| Compound | Space group | Theory | Heat of formation [eV atom⁻¹] |
|---|---|---|---|
| SrCaNI | R3m | DFT (r2SCAN) | -1.40 |
| Li₂CaMgBr₄Cl₂ | P1, No. 1 | PET-MAD-S 1.6+D3(BJ) (machine-learned potential) | -2.16 |